crystal  space group  system  method  remark  result
Y at the Σ9 (221)[1-10] symmetric tilt grain boundary in bcc Mo  -  one solute atom per 0.89 nm²  r2SCAN meta-GGA  not checked against measurements  E(solute at its as-cleaved free-surface site) − E(solute on a substitutional site in bulk Mo) -2.99 eV
amorphous GaZnO_x (Ga/Zn = 1/2)  -  O atom (bonded to 3 Zn; 3.89 Å from the defect) at interstitial H (charge -1; as H on metal; nearest metals Zn at 1.6 Å, Zn at 1.7 Å, Zn at 2.0 Å, Zn at 2.7 Å and Zn at 3.4 Å)  r2SCAN meta-GGA  not checked against measurements; a learned potential made the glass; usually not the lowest form at this charge; without the cell's charged background, about 0.2 eV higher per unit of positive charge; with the core hole its sign may differ  ΔEB(O 1s, initial state) with respect to the pristine-film O average -1.00 eV; O 1s binding energy shift in the initial-state approximation, relative to the same atom without the defect -0.27 eV
amorphous In-Ga-Zn oxide (In:Ga:Zn = 2:3:1)  -  In atom (bonded to 5 O; to 6 O without the defect; 2.36 Å from the defect) at an O vacancy (charge +2; the missing O was bonded to 4 In; nearest metals In at 2.0 Å, In at 2.3 Å, In at 2.3 Å, In at 2.4 Å and Ga at 3.8 Å)  HSE06 on r²SCAN geometries  such values missed their lab check, which had only other elements; a learned potential made the glass; includes a lasting rearrangement of the glass  indium-115 quadrupolar coupling C_Q -201 MHz
amorphous GaZnO_x (Ga/Zn = 2/1)  -  Ga atom (bonded to 4 O; 3.11 Å from the defect) at an O vacancy (charge 0; the missing O was bonded to 2 Ga and 1 Zn; nearest metals Ga at 1.4 Å, Ga at 1.6 Å, Zn at 2.4 Å, Ga at 3.1 Å and Ga at 3.3 Å)  r2SCAN meta-GGA  not checked against measurements; a learned potential made the glass; with the core hole its sign may differ  ΔEB(Ga 1s, initial state) with respect to the pristine-film Ga average 0.23 eV; Ga 1s binding energy shift in the initial-state approximation, relative to the same atom without the defect -0.14 eV
uncharged aqueous species [Ga(NO3)3(H2O)3]  -  octahedral, singlet, ligand bound by 3 O; ligand, in any protonation state: nitrate  ωB97M-V/SMD//B3LYP-D4 with 12 explicit outer waters  -  total outer-water charge (IAO) 0.32 e
polar Pca2₁ ZrO2 containing Ga on 12.5% of cation sites together with compensating O-site vacancies on 3.12% of O sites  -  epitaxially strained to the (111) plane of the polar phase at +2% biaxial strain, in its own lowest-energy orientation, single Zr28Ga4O62 SQS  HSE06 on r²SCAN+rVV10 geometries  not checked against measurements; the best-oriented polar phase is strongly distorted  calculated energy gap (counting any defect levels) 5.19 eV
the second transition state in the aqueous oxidation of the Si-Si bond of SiH(SiH3)2-SiH3 (a cluster model of silicon) by HO2⁻  -  6 further explicit waters, etchant at 1 mol/L, multistep oxidation; at this point: 2 Si-O bonds form, Si-Si breaks and O-O breaks  ωB97M-V/SMD//B3LYP-D4  -  bond order (Wiberg) of the Si–Si linkage to the departing fragment 0.64; intrinsic atomic orbital partial charge on the central silicon atom -0.04 e; charge of the departing Si atom in the intrinsic atomic orbital basis 0.70 e; bond order (Wiberg) of the nascent Si–O bond 0.19
β-gallium oxide  No. 12  Mg_Ga-S_O associate, charge 0, spin 1/2, on the O site with 3 Ga at a mean 1.91 Å and the Ga site with 6 O at a mean 2.00 Å, about C1 symmetry, nucleus: O with 3 Ga at 1.86 to 2.03 Å and 1 Mg at 2.14 Å, 2.98 Å from the atom with the most spin  PBEsol on HSE06 geometries  this charge is never the stable one  ¹⁷O isotropic hyperfine coupling constant -7.28 MHz; uniaxial hyperfine constant b of the oxygen-17 nucleus (A∥ = a + 2b) -3.99 MHz; atomic spin population (Voronoi partitioning) 0.024 electrons